Relaxed structures from a DFT study of one In atom on free-standing monolayer 1H-MoS2 with two S vacancies, one in each face and as close as they can be, at 6% biaxial tension

They can include metastable forms and reference structures, such as a clean host or a free molecule. Learned potentials proposed many of the starting structures, and made any amorphous part.

A slab (InMo27S52, net moment 1 μB), relaxed in r2SCAN+rVV10:
80
Lattice="15.1323 8.7367 0 -15.1323 8.7367 0 0 0 17" pbc="T T F"
S 11.641 8.692 6.94
S -1.796 14.494 6.94
S -1.712 2.932 6.981
S 5.048 2.928 6.985
S 1.704 2.998 6.99
S -6.748 5.82 6.96
S -3.39 5.835 6.962
S -0.021 5.823 6.987
S 6.694 5.829 6.961
S 10.037 5.809 6.974
S 3.355 5.878 6.96
S -11.695 8.734 6.99
S -8.376 8.724 6.961
S -5.06 8.718 6.958
S -1.704 8.723 6.959
S 1.655 8.74 6.96
S 8.327 8.729 6.954
S 5.009 8.753 6.958
S -6.749 11.64 6.961
S -3.422 11.604 6.953
S -0.029 11.627 6.968
S 3.347 11.641 6.962
S 6.69 11.657 6.959
S 10.043 11.655 6.969
S 1.671 14.546 6.981
S 5.02 14.564 6.988
Mo 13.146 9.763 8.444
Mo -0.116 15.263 8.441
Mo 2.01 1.173 8.547
Mo -3.401 3.91 8.465
Mo -0.008 3.896 8.499
Mo 6.721 3.894 8.47
Mo 3.377 3.973 8.479
Mo -11.774 6.802 8.499
Mo -8.405 6.791 8.471
Mo -5.067 6.789 8.466
Mo -1.711 6.8 8.47
Mo 1.667 6.819 8.471
Mo 5.025 6.824 8.466
Mo 8.353 6.795 8.465
Mo 11.712 6.776 8.477
Mo -10.014 9.695 8.479
Mo -6.722 9.697 8.467
Mo -3.389 9.683 8.462
Mo -0.028 9.694 8.461
Mo 3.334 9.712 8.466
Mo 6.678 9.717 8.463
Mo 9.989 9.69 8.454
Mo -5.083 12.593 8.465
Mo -1.758 12.563 8.453
Mo 1.674 12.594 8.463
Mo 5.021 12.612 8.47
Mo 8.369 12.623 8.462
S -1.742 2.931 9.986
S 5.064 2.937 9.969
S 1.74 3.063 10.036
S -6.742 5.815 9.972
S -3.394 5.834 9.973
S -0.024 5.846 9.971
S 6.696 5.833 9.972
S 10.032 5.806 9.962
S 3.361 5.891 9.982
S -11.621 8.733 10.036
S -8.361 8.722 9.983
S -5.055 8.72 9.971
S -1.704 8.73 9.97
S 1.653 8.748 9.971
S 8.332 8.734 9.969
S 11.63 8.728 9.992
S 5.012 8.756 9.97
S -6.744 11.64 9.972
S -3.413 11.606 9.968
S -0.035 11.628 9.952
S 3.343 11.637 9.972
S 10.04 11.65 9.953
S 6.696 11.652 9.97
S -1.768 14.466 9.991
S 1.653 14.52 9.985
S 5.039 14.55 9.971
In 0.076 0.058 10.06

A slab (InMo27S52, net moment 1 μB), relaxed in r2SCAN+rVV10:
80
Lattice="15.1323 8.7367 0 -15.1323 8.7367 0 0 0 17" pbc="T T F"
S -11.666 8.691 6.94
S 1.772 14.493 6.941
S -5.073 2.928 6.986
S 1.686 2.93 6.982
S -1.729 2.999 6.992
S -10.062 5.808 6.975
S -6.719 5.829 6.962
S -0.004 5.822 6.989
S 3.365 5.834 6.963
S 6.723 5.82 6.961
S 10.088 5.828 6.989
S -3.38 5.878 6.962
S -8.351 8.728 6.954
S -1.68 8.74 6.961
S 1.679 8.722 6.96
S 5.035 8.718 6.959
S 8.351 8.724 6.962
S 11.671 8.734 6.992
S -5.033 8.753 6.959
S -3.371 11.641 6.963
S 0.005 11.628 6.97
S 3.397 11.603 6.954
S 6.724 11.639 6.962
S -10.069 11.654 6.97
S -6.715 11.657 6.96
S -1.695 14.546 6.983
Mo -13.171 9.76 8.444
Mo 0.093 15.261 8.444
Mo -6.746 3.894 8.471
Mo -0.017 3.896 8.501
Mo 3.375 3.909 8.465
Mo -3.402 3.974 8.481
Mo -11.737 6.775 8.478
Mo -8.378 6.795 8.466
Mo -5.05 6.824 8.468
Mo -1.692 6.819 8.473
Mo 1.686 6.8 8.471
Mo 5.042 6.788 8.467
Mo 8.38 6.791 8.473
Mo 11.75 6.802 8.501
Mo -10.014 9.689 8.454
Mo -6.703 9.717 8.463
Mo -3.359 9.712 8.467
Mo 0.003 9.694 8.462
Mo 3.365 9.682 8.463
Mo 6.697 9.696 8.468
Mo 9.989 9.695 8.481
Mo -8.394 12.622 8.463
Mo -5.046 12.612 8.471
Mo -1.698 12.594 8.465
Mo 1.734 12.563 8.454
Mo 5.058 12.593 8.466
Mo -2.036 1.175 8.551
S -5.089 2.937 9.97
S 1.718 2.928 9.986
S -1.766 3.064 10.039
S -10.057 5.805 9.962
S -6.722 5.834 9.973
S -0.001 5.846 9.972
S 3.369 5.833 9.973
S 6.717 5.814 9.972
S 10.068 5.813 9.972
S -3.386 5.892 9.984
S -11.655 8.728 9.993
S -8.357 8.734 9.969
S -1.678 8.748 9.972
S 1.68 8.73 9.971
S 5.03 8.719 9.971
S 8.336 8.722 9.984
S 11.596 8.733 10.039
S -5.037 8.756 9.971
S -10.065 11.649 9.953
S -3.368 11.637 9.973
S 0.011 11.627 9.953
S 3.389 11.605 9.969
S 6.719 11.639 9.973
S -6.721 11.652 9.971
S -1.678 14.52 9.987
S 1.745 14.464 9.993
In -0.105 0.059 10.059

A slab (InMo27S52, net moment 1 μB), relaxed in r2SCAN+rVV10:
80
Lattice="15.1323 8.7367 0 -15.1323 8.7367 0 0 0 17" pbc="T T F"
S -1.698 3.027 6.942
S 1.691 3.025 6.943
S -5.059 2.928 6.973
S 5.06 2.928 6.968
S -6.739 5.83 6.963
S 6.737 5.831 6.96
S -3.385 5.877 6.957
S -0.002 5.857 6.976
S 3.383 5.878 6.955
S -11.752 8.732 6.984
S -8.396 8.733 6.963
S -5.065 8.738 6.96
S -1.69 8.741 6.963
S 1.688 8.741 6.963
S 5.063 8.739 6.96
S 8.395 8.735 6.964
S 11.746 8.734 6.98
S -6.731 11.649 6.96
S -3.402 11.608 6.96
S 0 11.617 6.985
S 3.401 11.608 6.962
S 6.73 11.65 6.964
S -1.734 14.478 6.988
S 1.734 14.477 6.99
S -5.044 14.559 6.988
S 5.04 14.56 6.99
Mo 1.864 1.184 8.438
Mo -1.876 1.19 8.451
Mo -6.736 3.893 8.466
Mo -0.002 3.923 8.479
Mo 6.734 3.893 8.461
Mo -3.386 3.959 8.459
Mo 3.385 3.956 8.453
Mo -8.401 6.798 8.473
Mo -5.065 6.811 8.465
Mo -1.698 6.822 8.468
Mo 1.696 6.822 8.466
Mo 5.063 6.81 8.464
Mo 8.398 6.798 8.471
Mo -10.058 9.707 8.463
Mo -6.733 9.71 8.467
Mo -3.386 9.689 8.468
Mo -0.001 9.685 8.471
Mo 3.385 9.689 8.468
Mo 6.73 9.71 8.469
Mo 10.056 9.705 8.468
Mo -1.742 12.543 8.478
Mo 1.74 12.541 8.48
Mo -5.061 12.599 8.471
Mo 5.059 12.6 8.474
Mo 0 15.125 8.546
Mo -3.369 15.512 8.497
Mo 3.364 15.512 8.502
S -5.058 2.933 9.956
S 5.056 2.933 9.952
S -1.731 3.021 9.996
S 1.733 3.011 9.991
S -10.071 5.815 9.973
S -6.733 5.828 9.973
S 6.73 5.826 9.971
S 10.068 5.813 9.97
S -3.387 5.872 9.972
S 0 5.862 9.964
S 3.385 5.868 9.969
S -8.397 8.74 9.973
S -5.066 8.736 9.972
S -1.693 8.738 9.974
S 1.691 8.737 9.973
S 5.063 8.733 9.972
S 8.393 8.738 9.975
S -11.739 8.765 9.985
S 11.732 8.755 9.988
S -6.738 11.648 9.972
S -3.41 11.598 9.983
S -0.001 11.6 9.969
S 3.408 11.596 9.984
S 6.736 11.647 9.974
S -1.772 14.415 10.035
S 1.768 14.414 10.037
In 0.001 17.355 10.058

A slab (InMo27S52, net moment 1 μB), relaxed in r2SCAN+rVV10:
80
Lattice="15.1323 8.7367 0 -15.1323 8.7367 0 0 0 17" pbc="T T F"
S -3.304 6.024 6.937
S 8.165 8.578 6.934
S -1.669 3.084 6.991
S 1.778 3.061 6.967
S 6.646 5.739 6.988
S -10.011 5.786 7.011
S -6.649 5.756 7
S 0.047 5.907 7.005
S 3.374 5.891 6.987
S 11.458 8.595 6.978
S -11.599 8.681 6.966
S -8.305 8.666 6.984
S -5.016 8.742 6.993
S 4.992 8.735 6.991
S -1.638 8.813 6.989
S 1.688 8.788 6.987
S -10.064 11.599 7.014
S -6.742 11.593 6.989
S -3.384 11.616 6.99
S 3.419 11.639 6.991
S 6.786 11.627 7
S 0.026 11.681 7.008
S -5.153 14.459 7.002
S -1.779 14.5 6.981
S 1.778 14.52 6.979
S 10.262 11.534 7.052
In -0.519 0.571 8.5
Mo 0.119 3.98 8.5
Mo 3.409 3.973 8.5
Mo -3.258 4.235 8.5
Mo -8.312 6.744 8.5
Mo 8.27 6.694 8.5
Mo -11.69 6.769 8.5
Mo -4.997 6.82 8.5
Mo 5.021 6.796 8.5
Mo -1.642 6.907 8.5
Mo 1.711 6.873 8.5
Mo 9.722 9.43 8.5
Mo -9.957 9.618 8.5
Mo -6.691 9.672 8.5
Mo -3.343 9.716 8.5
Mo 3.357 9.722 8.5
Mo 6.656 9.667 8.5
Mo 0.029 9.757 8.5
Mo -12.987 9.931 8.5
Mo 12.086 10.406 8.5
Mo -5.087 12.543 8.5
Mo -8.418 12.56 8.5
Mo -1.725 12.585 8.5
Mo 1.762 12.607 8.5
Mo 5.106 12.585 8.5
Mo 8.481 12.563 8.5
Mo 0.006 15.181 8.5
Mo -3.499 15.401 8.5
S 10.262 11.534 9.948
S -1.669 3.084 10.009
S 1.778 3.061 10.033
S 6.646 5.739 10.013
S -10.011 5.786 9.989
S -6.649 5.756 10
S 0.047 5.907 9.994
S 3.374 5.891 10.013
S 11.458 8.595 10.022
S -11.599 8.681 10.034
S -8.305 8.666 10.016
S -5.016 8.742 10.007
S 4.992 8.735 10.009
S -1.638 8.813 10.011
S 1.688 8.788 10.013
S -10.064 11.599 9.986
S -6.742 11.592 10.011
S -3.384 11.616 10.01
S 3.419 11.639 10.009
S 6.786 11.627 10
S 0.026 11.68 9.993
S -5.153 14.459 9.999
S -1.779 14.5 10.02
S 1.779 14.52 10.021
S -3.304 6.024 10.063
S 8.165 8.578 10.067

A slab (Mo27S52), relaxed in r2SCAN+rVV10:
79
Lattice="15.1323 8.7367 0 -15.1323 8.7367 0 0 0 17" pbc="T T F"
S -3.331 6.062 6.935
S 8.213 8.584 6.935
S 1.677 2.99 6.994
S -1.699 3.16 6.984
S 6.644 5.739 6.988
S -6.651 5.758 7.001
S 3.353 5.849 6.988
S 0.017 5.951 7.004
S -11.625 8.647 6.961
S 11.542 8.622 6.985
S -8.336 8.674 6.991
S 5.015 8.708 6.994
S -5.038 8.77 6.994
S -1.652 8.843 6.988
S 1.698 8.782 6.99
S -10.103 11.603 7.01
S -6.76 11.606 6.99
S -3.393 11.639 6.988
S 3.449 11.613 6.991
S 6.816 11.611 7.001
S 0.029 11.679 7.01
S -5.149 14.477 7.004
S -1.754 14.52 6.994
S 1.827 14.474 6.961
S 5.142 14.501 7.007
S 10.298 11.524 7.055
Mo 3.358 3.928 8.5
Mo 0.023 4.035 8.5
Mo -3.278 4.272 8.5
Mo -8.317 6.738 8.5
Mo 8.279 6.703 8.5
Mo -5.015 6.847 8.5
Mo 5.012 6.768 8.5
Mo -1.669 6.946 8.5
Mo 1.704 6.864 8.5
Mo 9.79 9.433 8.5
Mo -9.999 9.626 8.5
Mo -6.716 9.689 8.5
Mo -3.358 9.743 8.5
Mo 3.38 9.702 8.5
Mo 6.691 9.65 8.5
Mo -13.033 9.826 8.5
Mo 0.031 9.76 8.5
Mo 12.15 10.455 8.5
Mo -8.44 12.561 8.5
Mo -5.096 12.559 8.5
Mo -1.726 12.595 8.5
Mo 1.793 12.577 8.5
Mo 5.135 12.564 8.5
Mo 8.507 12.558 8.5
Mo 0.103 15.105 8.5
Mo -3.487 15.43 8.5
Mo 3.46 15.472 8.5
S 10.298 11.524 9.945
S 1.677 2.99 10.007
S -1.699 3.161 10.016
S 6.644 5.739 10.012
S -6.651 5.758 9.999
S 3.353 5.849 10.012
S 0.017 5.951 9.996
S -11.625 8.648 10.039
S 11.542 8.622 10.016
S -8.336 8.674 10.009
S 5.015 8.708 10.006
S -5.038 8.77 10.006
S -1.652 8.843 10.012
S 1.698 8.782 10.01
S -10.103 11.603 9.99
S -6.76 11.606 10.01
S -3.393 11.639 10.012
S 3.449 11.613 10.009
S 6.816 11.611 9.999
S 0.029 11.679 9.991
S -5.149 14.476 9.996
S -1.754 14.52 10.007
S 1.827 14.474 10.039
S 5.142 14.501 9.993
S -3.331 6.062 10.065
S 8.213 8.584 10.065
